Simulation summary

formula	symmetry	system	method	remark	result
Si (silicon)	-	Bi at a substitutional site paired with interstitial Si, net magnetization 1 μB (q = +2), 0 μB (q = +1), metastable geometry for q = +1	HISS + one-dimensional multiphonon theory with HSE06 coupling	one charge is never the lowest (negative U); it has rearranged away from the named sites; the pair isn't bound at some charges; from an extrapolated curve; such values missed their lab check badly, and real capture can be far faster	direct MPE hole capture cross section at 300 K (initial charge +1) 2.1e-17 cm²
InGaZnO4	P2/m	Al on Zn's site next to a vacancy of In, with its cations ordered, on the In site with 6 O neighbours at a mean 2.19 Å, net spin 2 μB at charge 0 and 1 μB at charge -1	DD-r2SCAN + one-dimensional multiphonon theory with HSE06 coupling	one charge is never the lowest (negative U); the same atoms are lower as another defect; the spin is unsure; from an extrapolated curve; such values missed their lab check badly, and real capture can be far faster	electron capture cross section by direct multiphonon emission at 300 K for the defect in charge state 0 1.2e-18 cm²